{"formula": "monoclinic AcLi3As2", "sg": "C2/m, no. 12", "xc": "r2SCAN+D3(BJ)-ATM", "mean atomic volume [Å^3/atom]": 20.2}
{"formula": "Cu2CdSnS3Se", "sg": "Cm", "case": "neutral Sn-on-S antisite (site 1 of 2), 32-atom cell, from the pure elements", "xc": "DFT (r2SCAN)", "formation energy [eV]": 2.73}
{"formula": "KN3", "sg": "R-3m", "case": "(11-20) surface, 8.3 Å film", "xc": "optB88-vdW", "E_vac − E_CBM [eV]": 0.83}
{"formula": "tetragonal GaPd6Zr", "sg": "P4/mmm, no. 123", "case": "V_Pd^0 (next to 8 Pd and 4 Zr), 32-atom cell", "xc": "rev-vdW-DF2", "electronic DOS in a window of about ±0.4 eV centered on the Fermi energy [states/eV per atom]": 0.459}
{"formula": "triclinic Cd6S5Se", "sg": "P1, no. 1", "case": "Cl_S (site 2 of 3), 1 in 15", "xc": "DFT (PBEsol)", "remark": "doubtful", "substitutional energy [eV]": 0.47}
{"formula": "tetragonal ordered Cd0.5Hg0.5Se", "sg": "I-42d, no. 122", "xc": "DFT (r2SCAN)", "lattice constant a [Å]": 6.158, "lattice constant c [Å]": 12.32}
{"formula": "monoclinic SnAgPd4", "sg": "C2/m, no. 12", "case": "(100) face, 12.6 Å film", "xc": "r2SCAN+D3(BJ)", "electronic DOS in a window of about ±0.2 eV centered on the Fermi energy [states/eV per atom]": 0.422}
{"formula": "BaPb2", "sg": "Pnma", "xc": "hybrid DFT (HSE06)", "mean atomic volume [Å^3/atom]": 38.7}
{"formula": "orthorhombic Ga2InAs3", "sg": "C2221, no. 20", "case": "(110) face, 5.5 Å film", "xc": "HISS", "computed lowest direct bandgap [eV]": 1.870}
{"formula": "HfVSnS6", "sg": "Cm", "xc": "DFT (LDA)", "remark": "doubtful: it includes the strain energy of another functional's geometry", "heat of formation [eV per atom]": -0.98}
{"formula": "Ti3NbAl12", "sg": "Im-3m", "xc": "DFT (r2SCAN)", "heat of formation [eV per atom]": -0.39}
{"formula": "tetragonal RhFe4Ti5", "sg": "P4/mmm, no. 123", "xc": "SevenNet-0 (machine-learned potential)", "mean atomic volume [Å^3/atom]": 13.4}